First-principles data

| Formula | System | Theory | Ge-N distance (bond to the leaving group) [Å] | Magnitude of the imaginary frequency [cm-1] | Ge-O distance (forming bond) [Å] | Angle between the forming bond and the bond to the leaving group [degrees] |
|---|---|---|---|---|---|---|
| first transition state in the aqueous cleavage of the Ge-N bond of Ge(OH)3-NH2 (a cluster model of the oxidised surface of a nitride of Ge) by OH⁻ | 3 further explicit waters, etchant at 1 mol/L, associative path; at this point: Ge-O forms and H transfer | B3LYP-D4/C-PCM | 1.851 | 185 | 2.242 | 87 |